formula, system, functional, remark, In 3d binding energy relative to the average for indium in the defect-free film [eV]
a-InGaZnO4 cooled at a rate of 3 × 10¹² K/s, "In atom (neighbours O at 2.08, 2.09, 2.15, 2.17, 2.18 and 2.41 Å; nearest metal Zn at 2.99 Å), quenched, defect-free, sample ID 7", HSE06 ΔSCF on r2SCAN geometries, not checked against measurements; a learned potential made the glass, -0.38